{"formula": "Cu16Rh4TiTa3", "sg": "No. 215", "case": "under 8 GPa", "xc": "BEEF-vdW", "electronic DOS in a window of about ±0.4 eV centered on the Fermi energy [states/eV per atom]": 0.452}
{"formula": "Pt8MoV", "sg": "No. 83", "xc": "r2SCAN meta-GGA", "density ρ [g/cm3]": 18.92, "average nearest-neighbor distance ⟨dNN⟩ [angstrom]": 2.728, "lattice parameter a [angstrom]": 6.211, "unit cell dimension c [angstrom]": 3.884, "average Pt-site bond length (12 nearest neighbors) [angstrom]": 2.771}
{"formula": "CaO6Cl2", "sg": "No. 15", "xc": "r2SCAN meta-GGA", "volume [Å3/atom]": 14.1}
{"formula": "Fe4Co6MnPd5", "sg": "P-1", "xc": "HSE06 hybrid DFT", "calculated band gap [eV]": 0.00}
{"formula": "YBO2Se", "sg": "No. 36", "case": "+1.2% uniaxial deformation along [010]", "xc": "SG4", "remark": "doubtful", "mh* (harmonic average over directions) [mₑ]": 0.670}
{"formula": "V2Mo2S3Te5", "sg": "No. 156", "xc": "DFT-LDA", "electronic DOS in a window of about ±0.4 eV centered on the Fermi energy [states/eV per atom]": 0.437, "near-EF spin polarization [%]": -11.18, "maximum site-projected spin moment [μB]": 0.622}
{"formula": "SnCd2GeS6", "sg": "No. 146", "xc": "HSE06+D3(BJ)", "calculated band gap [eV]": 1.24}
{"formula": "WCo3Si5", "sg": "I-4m2", "case": "+1.6% biaxial strain in the (001) plane", "xc": "r²SCAN+rVV10", "volume [Å3/atom]": 13.3}